CaCuO2 (space group P4/mmm), Sr substituting for Ca, 1 in 8 by WC -> density of states within about 0.4 eV of the Fermi energy 0.206 states/eV per atom
Ca$_2$N (space group R$\bar{3}$m), substitutional carbon on the nitrogen site (CN), with 25% carbon by r2SCAN meta-GGA -> density of states within about 0.4 eV of the Fermi energy 0.368 states/eV per atom